Simulation summary

compound; space group; method; remark; E_form [eV/atom]
triclinic HfTe₂I₂; P-1, triclinic; vdW-DF3-opt1; doubtful: it includes the strain energy of another functional's geometry; -0.85